DFT results

When germanium incorporated on the tantalum sublattice (Ge_Ta) in M'-type GdTaO4 (1/4 substitution) is calculated with GGA-PBEsol, the net spin magnetization integrated over the cell is 27 Bohr magnetons and the highest spin magnetic moment among all atomic sites is 6.867 Bohr magnetons.
We ran GGA-PBEsol on an ordered Cd0.4Zn0.6S(010) slab (space group Cm) (7.8 Å slab) and found that its CBM depth below vacuum is 3.97 eV.
When scandium incorporated on the yttrium sublattice (Sc_Y) in a sheet of Y2CI2 (1/14 substitution) is calculated with r2SCAN+D3(BJ), the ΔE_sub is 0.42 eV.
We ran LDA on a neutral vacancy on the tungsten sublattice (v_W) (site 2 of 2) in W2MoVSe8 (space group Pmm2) (24-site supercell) and found that its density of electronic states g(E) within roughly 0.4 eV on either side of the Fermi level is 0.646 states/eV per atom.
We ran HISS on a Ta2Cr(001) slab (space group I4/mmm) (14.5 Å slab) and found that its density of electronic states g(E) within roughly 0.2 eV on either side of the Fermi level is 0.536 states/eV per atom.
When a Mg4AlSn(101) slab (space group P4/mmm) (7.7 Å slab) is calculated with vdW-DF-C09 (remark: doubtful), the WF is 3.30 eV.
When a neutral vacancy on the silicon sublattice (V_Si) in ordered Si0.5Ge0.5 (space group P3m1) (36-site supercell) is calculated with r²SCAN, the average nearest-neighbor outward relaxation at the defect site is -0.166 angstrom and the largest displacement of a host atom is 0.232 angstrom.
We ran r2SCAN+SOC on a VIr2Zn(110) slab (space group P4/mmm) (3.9 Å slab) and found that its E_surf is 2.58 J m⁻².
When KOsF6 (space group R-3) is calculated with vdW-DF-C09, the net magnetization is 0.38 μB/atom.
We ran vdW-DF2 on a neutral Y interstitial in Y3Pt4Ge4 (space group C2/m) (33-atom cell, from the pure elements) (remark: doubtful: it includes the strain energy of another functional's geometry) and found that its ΔE_f is 3.94 eV.
When cadmium incorporated on the indium sublattice (Cd_In) in Mg2Y3In (space group P-3m1) (doped with 25% cadmium) is calculated with r²SCAN, the a is 5.347 angstrom, the unit cell dimension c is 6.560 angstrom, the average nearest-neighbor distance at the 8-coordinate dopant site is 3.258 angstrom and the change in cell volume per atom is 0.078 %.
When Al2AsN (space group Cm) is calculated with GGA-PBEsol, the optical transition energy (median) is 4.600 eV and the mixing energy relative to AlN and AlAs in the P63mc structure is 195.0 meV per atom.